AlMe2(OiPr) adsorbed on bare α-quartz SiO2(0001), closed by siloxane bridges (molecularly adsorbed at 0.70 per nm²) was studied in HSE06-D3//r²SCAN+rVV10 (remark: not checked against measurements; counts from the monomer, though the vapour can be largely dimers), where its adsorption energy (negative if bound) equals -1.13 eV.